Calculations on substitutional zinc in Si (charge 0, spin 1, about C3v symmetry, nucleus: Si with 3 Si at 2.33 to 2.35 Å and 1 Zn at 2.45 Å, 2.45 Å from the atom with the most spin, mean of 3 alike) with PBEsol on HSE06 geometries (remark: the ground state is unsure; sensitive to the k-mesh; the isotropic part lacks core polarization) yield an isotropic ²⁹Si hyperfine coupling a of -27.9 MHz and an axial ²⁹Si hyperfine coupling b (A∥ = a + 2b) of -9.72 MHz.